DFT results

DFT (r2SCAN) predicts that Y7Pd2S2 (Imm2) has a cell volume per atom of 25 Å³/atom.